Computed values

When monoclinic Al2Ca3As4 (C2/c) is calculated with r²SCAN, the rms displacement at 298 K (Ca, a) is 0.099 Å, the rms displacement at 298 K (Ca, b) is 0.096 Å, the rms displacement at 298 K (Ca, c) is 0.137 Å, the rms displacement at 298 K (Al, a) is 0.091 Å, the rms displacement at 298 K (Al, b) is 0.087 Å and the rms displacement at 298 K (Al, c) is 0.092 Å.